Computed values

At the r2SCAN level, ZnBa2F6 in P-3m1 (+1.5% strain applied along the [0001] axis) shows an a-axis length of 5.760 angstrom, a c-axis lattice parameter of 4.565 angstrom, a ρ of 5.748 g cm⁻³, a mean distance to the closest neighbouring atom of 2.193 angstrom, a shortest Ba nearest-neighbour distance of 2.781 angstrom and a longest Ba–neighbour distance in the first coordination sphere of 2.885 angstrom.

According to r2SCAN, Ni2HfB2 in I4/mmm has an a-axis length of 3.406 angstrom, a c-axis lattice parameter of 8.701 angstrom, a ρ of 10.45 g cm⁻³ and a mean distance to the closest neighbouring atom of 2.073 angstrom.